According to r²SCAN+rVV10, the reaction MoCl5 → MoCl4* + Cl* at a full inhibitor layer of pyridine (bound by pyridine → C5H4N* + ½ H2; 4.6 per nm²) on bare molybdenum(110) (1.54 nm² cell) (remark: not checked against measurements; other bonds change too) has a reaction energy (from the separated reactants to the adsorbed products) of -2.32 eV.

At the RPBE//rev-vdW-DF2 level, the reaction Ir(EtCp)* + O* → Ir* + cyclo[C(CH2CH3)(O)CHCHCHCH]* on Ir(111) (remark: this method puts whole depositions too far uphill) shows a reaction energy (each species adsorbed separately) of 1.66 eV.

According to r²SCAN+rVV10//rev-vdW-DF2, *Al(CH₃)Cl₂ → *Al(CH₃)Cl + *Cl on the Al/Co-terminated CoAl(110) facet (remark: this method puts whole depositions too far uphill; the slab's lower magnetic state isn't used) has a reaction energy (each species adsorbed separately) of -0.65 eV.

At the rev-vdW-DF2//r²SCAN+rVV10 level, the reaction [C2H3O2]* + Ti(NMe2)4 → NMe2* + [C2H3O2]Ti(NMe2)3 (Ti(NMe2)4 = tetrakis(dimethylamido)titanium) at a full inhibitor layer of acetic acid (bound by AcOH + OH* → C2H3O2* + H2O; 3.4 per nm²) on non-crystalline SiO₂ with 4.1 surface OH groups per square nanometer (1.45 nm² cell) (remark: not checked against measurements; one patch of a glass that a learned potential made; the separated products may be too high; the slab has a lower form) shows a reaction energy (from the separated reactants to the separated products) of -0.61 eV.

According to r²SCAN+rVV10//rev-vdW-DF2, the reaction SiClI2* → SiI2* + Cl* on Si-terminated ZrSi2(021) (axes c < a < b) (remark: not checked against measurements) has a reaction energy (each species adsorbed separately) of -0.77 eV.

According to optB88-vdW//r²SCAN+rVV10, the reaction N-H* + MoCl5 → N-MoCl4* + HCl at a full inhibitor layer of benzenethiol (bound by PhSH + NH2* → C6H5S* + NH3; 3.4 per nm²), less one molecule per cell, on a-Si₃N₄ with an areal density of 4.3 per nm² for NH₂ and 4.3 per nm² for NH (1.16 nm² cell) (remark: not checked against measurements; its edge-sharing tetrahedra may be unusually reactive; one patch of a glass that a learned potential made; the slab has a lower form) has a reaction energy (from the separated reactants to the separated products) of -1.12 eV.

According to r²SCAN+rVV10, the etch step *TaCl3 + *Cl → TaCl4(g) (the Ta is an adatom, and takes Cl from the terrace) on Ta(110) with 3.3 Cl/nm² on the terrace (1.23 nm² cell) (remark: not checked against measurements; its electronic state is in doubt) has a reaction energy (to the adsorbed products, before desorption) of 0.92 eV.

According to rev-vdW-DF2//r²SCAN+rVV10, the reaction O-H* + MoCl5 → O-MoCl4* + HCl at a full inhibitor layer of ethanol (bound by EtOH + OH* → C2H5O* + H2O; 5.4 per nm²), less one molecule per cell, on amorphous Al2O3 with 7.2 OH per nm² (1.11 nm² cell) (remark: not checked against measurements; one patch of a glass that a learned potential made; the slab has a lower form) has a reaction energy (from the separated reactants to the separated products) of -0.44 eV.

At the r²SCAN+rVV10//rev-vdW-DF2 level, the reaction CH3CH2CH3* → CH3CH2CH2* + H* on Si-terminated IrSi(011) (axes b < a < c) (remark: not checked against measurements) shows a reaction energy (each species adsorbed separately) of -0.68 eV.

At the RPBE//rev-vdW-DF2 level, the reaction CH3C(N)NCHO* → CH3C(N)NCO* + H* on Cu(111) (remark: not checked against measurements) shows a reaction energy (each species adsorbed separately) of 0.18 eV.

According to rev-vdW-DF2, Sc(CH₃CH(CH₂)CH₃)I2* + H* → ScI₂* + CH₃CH(CH₃)CH₃* on the Al/Sc-terminated Al₃Sc(111) surface (remark: this method puts whole depositions too far uphill) has a reaction energy (each species adsorbed separately) of 0.09 eV.

According to r²SCAN+rVV10//rev-vdW-DF2, the decomposition of surface-bound CH₃CH₂O to surface-bound CH₃CHO and hydrogen adatom on W(110) (remark: not checked against measurements) has a reaction energy (each species adsorbed separately) of -0.48 eV.

At the r²SCAN+rVV10//rev-vdW-DF2 level, the reaction Al(acac)Cl* → Al(acac)* + Cl* on Al-terminated θ-CuAl2(001) (acac: acetylacetonate) (remark: this method puts whole depositions too far uphill; the surface itself rearranges) shows a reaction energy (each species adsorbed separately) of 0.93 eV.

At the optB88-vdW//r²SCAN+rVV10 level, the reaction [C5H5N]* + Ru(tmm)(CO)3 → [C5H5N]Ru(tmm)(CO)2* + CO (Ru(tmm)(CO)3 = tricarbonyl(trimethylenemethane)ruthenium) at a full inhibitor layer of pyridine (bound by pyridine → pyridine*; 2.5 per nm²) on bare ruthenium(0001) (1.57 nm² cell) (remark: not checked against measurements) shows a reaction energy (from the separated reactants to the adsorbed products) of 0.35 eV and a reaction energy (from the separated reactants to the separated products) of 0.54 eV.

At the RPBE//rev-vdW-DF2 level, *CH₂NCH → *CH₂NC + *H on the Ni/Si-terminated NiSi(111) facet (remark: not checked against measurements) shows a reaction energy (each species adsorbed separately) of 0.12 eV.

At the HSE06-D3(BJ)//r²SCAN+rVV10 level, the etch step H(g) → H (on its neighbour Si), with the surface's Si-Si parted (the first reaction of H• near the Si-Si back bond of (*Si)2(*SiF)SiF) on Si(100)-(2×1), with one F on each dimer atom (1.18 nm² cell) (remark: not checked against measurements) shows a reaction energy (from the separated reactants to the product) of -0.93 eV.

According to r²SCAN+rVV10//rev-vdW-DF2, the dissociation of HCN* into CH* and N* on the Si-terminated TiSi(210) surface (lattice parameters b < c < a) (remark: not checked against measurements) has a reaction energy (each species adsorbed separately) of -0.67 eV.

According to rev-vdW-DF2//r²SCAN+rVV10, the reaction CH3(g) + H* → CH4(g) (abstraction by a radical) at a surface N adatom on H-covered GaN(0001)-2×2 with N adatoms (1.05 nm² cell) (remark: not checked against measurements) has a reaction energy (from the separated reactants to the separated products) of 0.04 eV, a reaction energy (from the separated reactants to the adsorbed products, before desorption) of -0.05 eV and a desorption energy of the gaseous product of 0.09 eV.

At the r²SCAN+rVV10//rev-vdW-DF2 level, PF₃(ads) → PF₂(ads) + F(ads) on Si-terminated tetragonal MoSi₂(112) (remark: not checked against measurements) shows a reaction energy (each species adsorbed separately) of -1.17 eV.

According to r²SCAN+rVV10//rev-vdW-DF2, the decomposition of surface-bound SiHF₂ to surface-bound SiHF and fluorine adatom on Rh(211) (remark: not checked against measurements; the slab's lower magnetic state isn't used) has a reaction energy (each species adsorbed separately) of -0.31 eV.

At the rev-vdW-DF2 on r²SCAN+rVV10 geometries level, the reaction Si-C + HF → Si-F + H-C of one molecule with one Si-C bond in H-free amorphous silicon oxycarbide with 9 at.% C (Si₄₂C₁₀O₆₄ model) (at one 1.89 Å bond picked as typical, with the attacked Si bonded to 3 O and 1 C, and the leaving C to 4 Si at angles of 107°, 114° and 117° to the bond) (remark: the same calculation in r2SCAN+rVV10 missed its lab check on reaction energies; the glass is a bond-switching model) shows a reaction energy (from the free gas and the empty glass, negative if favourable) of 0.52 eV.

At the optB88-vdW//r²SCAN+rVV10 level, the reaction O-H* + RuO4 → O-RuO3(OH)* on OH-functionalized 4H-SiC(0001) with one group on each top-layer Si atom (0.98 nm² cell) (remark: not checked against measurements; on the hexagonally stacked one of this polytype's two terraces; the path was followed in a higher electronic state) shows a reaction energy (from the separated reactants to the adsorbed products) of 0.71 eV.

At the RPBE//r²SCAN+rVV10 level, the etch step HF(g) → F (on 1 Ti) + H (on 1 O) (HF splitting its H-F bond, starting over Ti and O) on pristine (001) facet of anatase TiO₂ (1.28 nm² cell) (remark: not checked against measurements) shows a reaction energy (from the separated reactants to the product) of -2.16 eV.

At the rev-vdW-DF2//r²SCAN+rVV10 level, the reaction [C4H9O3P]H* + MoO2Cl2 → [C4H9O3P]MoO2Cl* + HCl at a full inhibitor layer of butylphosphonic acid (bound by BuPO3H2 → PC4H10O3* + ½ H2; 5.6 per nm²), less one molecule per cell, on TiN(100) (clean surface) (1.78 nm² cell) (remark: not checked against measurements) shows a reaction energy (from the separated reactants to the adsorbed products) of 0.04 eV and a reaction energy (from the separated reactants to the separated products) of 0.01 eV.

According to rev-vdW-DF2, CH₂CHC* → CHCHC* + H* on the Si-terminated Mo₃Si(110) surface (remark: not checked against measurements) has a reaction energy (each species adsorbed separately) of 0.12 eV.

At the RPBE//rev-vdW-DF2 level, breakup of surface-bound O₂ into 2 adsorbed O on RuAl(100) terminated by Al (remark: not checked against measurements) shows a reaction energy (each species adsorbed separately) of -3.48 eV.

According to RPBE//rev-vdW-DF2, the reaction Co(EtCp)* → Co(cyclo[C(CHCH3)CHCHCHCH])* + H* on Co(0001) (remark: this method puts whole depositions too far uphill) has a reaction energy (each species adsorbed separately) of 0.94 eV.

At the r²SCAN+rVV10 level, the etch step (*Si)SiCl3 + HCl(g) → *SiH + SiCl4(g) (HCl breaking the last Si-Si back bond; once the site has reacted with 2 Cl2) on Si₀.₅Ge₀.₅(100)-(2×1) slab with every dimer atom bonded to a single Cl (1.22 nm² cell) (remark: not checked against measurements; includes the strain of a crowded layer; one random arrangement of the alloy; other bonds change too) shows a reaction energy (from the separated reactants to the separated products) of -2.80 eV, a reaction energy (from the separated reactants to the adsorbed products, before desorption) of -3.10 eV and a desorption energy of the gaseous product of 0.30 eV.

According to optB88-vdW//r²SCAN+rVV10, the reaction Mo(CO)6 → Mo(CO)5* + CO on amorphous Si₂N₂O substrate exposing 1.7 NH₂, 3.4 OH and 3.4 NH sites per square nanometer (1.18 nm² cell) (remark: not checked against measurements; its edge-sharing tetrahedra may be unusually reactive; one patch of a glass that a learned potential made; the slab has a lower form) has a reaction energy (from the separated reactants to the adsorbed products) of -0.01 eV, a reaction energy (from the separated reactants to the separated products) of 0.19 eV and a desorption energy of the gaseous product of 0.20 eV.

According to HSE06-D3(BJ)//r²SCAN+rVV10, the reaction O-H* + MoO2Cl2 → O-MoO2Cl* + HCl at a full inhibitor layer of aniline (bound by aniline + OH* → C6H6N* + H2O; 4.2 per nm²), less one molecule per cell, on non-crystalline HfO₂ with 6.7 surface OH groups per square nanometer (1.19 nm² cell) (remark: not checked against measurements; one patch of a glass that a learned potential made) has a reaction energy (from the separated reactants to the separated products) of -0.64 eV.